First-principles data

Q: What does GW (G₀W₀@PBE) give for vacancy-ordered double perovskite Rb₂TeCl₆ (#225) (-3.6% biaxial strain in the (001) plane)?
A: The computed smallest direct gap is 4.459 eV.